wurtzite HgSe; DFT (PBEsol) (remark: doubtful); lattice thermal conductivity in the c direction at 300 K: 1.223 W m-1 K-1 [observed: HgSe (F-43m): thermal conductivity 0.01 W/(cm K), or 1 W/(m K) (300 K, lattice part)]
CuAl$_{2}$PS$_{2}$ [I-4m2]; DFT (r2SCAN) (remark: doubtful); lattice thermal conductivity in the c direction at 300 K: 6.695 W m-1 K-1
GaAlAsSb [P3m1]; DFT (r2SCAN) (remark: doubtful: two programs disagree under PBEsol); lattice thermal conductivity in the c direction at 300 K: 27.50 W m-1 K-1
GeSi2 [I41/amd]; DFT (r2SCAN) (remark: doubtful: two programs disagree under PBEsol); lattice thermal conductivity in the c direction at 300 K: 53.61 W m-1 K-1